Calculated properties

ScTiIrNi(110) surface [F-43m], 6.6 Å film by r²SCAN => electronic DOS in a window of about ±0.2 eV centered on the Fermi energy 0.800 states/eV per atom
Ir2Zn2B(100) surface [P4/mbm], 11.3 Å film by MS-PBEl (remark: doubtful) => electronic DOS in a window of about ±0.2 eV centered on the Fermi energy 0.392 states/eV per atom
Ti2NbC, (100) film, about 10 Å thick (on the ordered crystal's own axes), with Cr for the outermost Ti by r²SCAN => electronic DOS in a window of about ±0.2 eV centered on the Fermi energy 0.572 states/eV per atom, spin polarization around the Fermi energy -11.15 %, maximum local spin moment 2.591 μB
MoAs(11-20) surface [P-6m2], 8.3 Å film by LDA => electronic DOS in a window of about ±0.2 eV centered on the Fermi energy 0.863 states/eV per atom
K2VBr6(111) surface [Fm-3m], 5.9 Å film by PBEsol => electronic DOS in a window of about ±0.2 eV centered on the Fermi energy 0.726 states/eV per atom, spin polarization around the Fermi energy 100 %, maximum local spin moment 1.053 μB
PtNi8(100) surface [I4/mmm], 7.5 Å film by HSE06 (remark: doubtful: the cells may be in different spin or electronic states, so their differences needn't come from the stated change) => electronic DOS in a window of about ±0.2 eV centered on the Fermi energy 0.259 states/eV per atom, spin polarization around the Fermi energy 4.52 %, maximum local spin moment 1.190 μB
Mo2Co3Si4 [Imm2], (010) surface, 11.6 Å film by optPBE-vdW => electronic DOS in a window of about ±0.2 eV centered on the Fermi energy 0.414 states/eV per atom
PbO2(100) surface [Pnma], 12.2 Å film by PBEsol => electronic DOS in a window of about ±0.2 eV centered on the Fermi energy 0.156 states/eV per atom
Y3ScAg2(110) surface [P4/mmm], 10.1 Å film by PBEsol => electronic DOS in a window of about ±0.2 eV centered on the Fermi energy 1.151 states/eV per atom
LaIrAl, thin (010)-oriented layer, about 8 Å thick (on the ordered crystal's own axes) by HSE06 => electronic DOS in a window of about ±0.2 eV centered on the Fermi energy 0.508 states/eV per atom
Mg4AgIn5(110) surface [P4/mmm], 9.1 Å film by mTASK (remark: doubtful) => electronic DOS in a window of about ±0.2 eV centered on the Fermi energy 0.378 states/eV per atom
Fe3GeTe2 [P6_3/mmc], freestanding sheet, 2 layers by TM => electronic DOS in a window of about ±0.2 eV centered on the Fermi energy 0.509 states/eV per atom, spin polarization around the Fermi energy 25.72 %, maximum local spin moment 2.558 μB
HfCoSi3(010) surface [Cmmm], 10.2 Å film by r²SCAN => electronic DOS in a window of about ±0.2 eV centered on the Fermi energy 0.711 states/eV per atom
Hf2NiGe2(010) surface [C2/m], 3.9 Å film by SG4 => electronic DOS in a window of about ±0.2 eV centered on the Fermi energy 0.705 states/eV per atom
SrFeCoSi2(100) surface [I-4m2], 11.9 Å film by PBEsol => electronic DOS in a window of about ±0.2 eV centered on the Fermi energy 0.653 states/eV per atom, spin polarization around the Fermi energy -9.42 %, maximum local spin moment 1.781 μB
CoAgCu(100) surface [C2/m], 11.9 Å film by r²SCAN => electronic DOS in a window of about ±0.2 eV centered on the Fermi energy 0.448 states/eV per atom, spin polarization around the Fermi energy -46.15 %, maximum local spin moment 2.024 μB
TiTa2NbC4(110) surface [P4/mmm], 6.6 Å film by HSE06 (remark: doubtful) => electronic DOS in a window of about ±0.2 eV centered on the Fermi energy 0.206 states/eV per atom
YPtAg(010) surface [Cmcm], 14.3 Å film by HSE06 => electronic DOS in a window of about ±0.2 eV centered on the Fermi energy 0.379 states/eV per atom
AgCu5(110) surface [P4/mmm], 3.7 Å film by r²SCAN => electronic DOS in a window of about ±0.2 eV centered on the Fermi energy 0.291 states/eV per atom
Nb4AuAlC2(11-20) surface [P-6m2], 4.7 Å film by r²SCAN => electronic DOS in a window of about ±0.2 eV centered on the Fermi energy 0.488 states/eV per atom
Rh3Ga(111) surface [Pm-3m], 13.1 Å film by HSE06 => electronic DOS in a window of about ±0.2 eV centered on the Fermi energy 0.653 states/eV per atom
ordered PtGe0.5Sn0.5(100) surface [Pmmn], 6.0 Å film by r²SCAN => electronic DOS in a window of about ±0.2 eV centered on the Fermi energy 0.346 states/eV per atom
LaRhPdSbAs [P4/nmm], (100) surface, 8.9 Å film by HSE06 => electronic DOS in a window of about ±0.2 eV centered on the Fermi energy 0.421 states/eV per atom
Ta2Co6B [Fm-3m] by SOGGA => electronic DOS in a window of about ±0.2 eV centered on the Fermi energy 0.653 states/eV per atom, spin polarization around the Fermi energy -31.08 %, maximum local spin moment 0.163 μB
Au2Cu2Sn3Bi [P3m1] by PBEsol => electronic DOS in a window of about ±0.2 eV centered on the Fermi energy 0.402 states/eV per atom, Hill-averaged shear modulus G_H 28.26 GPa, modulus of elasticity (Hill average) 76.66 GPa, elastic stiffness coefficient c11 116.0 GPa, elastic stiffness coefficient c12 79.88 GPa, elastic stiffness coefficient c13 62.67 GPa
TaGa2Al, (100) film, about 11 Å thick ({110} on the underlying tetragonal axes), with In for the outermost Al by HISS => electronic DOS in a window of about ±0.2 eV centered on the Fermi energy 0.292 states/eV per atom
TiNb2Mo [F-43m] by BLYP => electronic DOS in a window of about ±0.2 eV centered on the Fermi energy 1.531 states/eV per atom, average Fermi velocity 4.352 10⁵ m/s
Ni3AuInBi [P3m1] by r²SCAN => electronic DOS in a window of about ±0.2 eV centered on the Fermi energy 0.435 states/eV per atom
Ba2ScO4(001) surface [I4/mmm], 13.2 Å film by r²SCAN => electronic DOS in a window of about ±0.2 eV centered on the Fermi energy 1.220 states/eV per atom
Cr3Rh4 [C2/m], (001) surface, 11.6 Å film by HSE06 => electronic DOS in a window of about ±0.2 eV centered on the Fermi energy 0.841 states/eV per atom
Zr3GeO(100) surface [Cmcm], 5.3 Å film by HSE06 => electronic DOS in a window of about ±0.2 eV centered on the Fermi energy 0.389 states/eV per atom
TaSe2 [R-3m] by r2SCAN+D3(BJ) => electronic DOS in a window of about ±0.2 eV centered on the Fermi energy 0.530 states/eV per atom, average Fermi velocity 5.054 10⁵ m/s